## Sc-doped wurtzite AlN with Sc on 41.7% of cation sites, (0001) film, +2% biaxial strain, one Al28Sc20N48 SQS, single-domain
DFT-PBEsol results
remark: not checked against measurements
stiffness tensor element c11: 278 GPa
stiffness tensor element c12: 157 GPa
stiffness tensor element c13: 139 GPa
stiffness tensor element c33: 98 GPa
stiffness tensor element c44: 121 GPa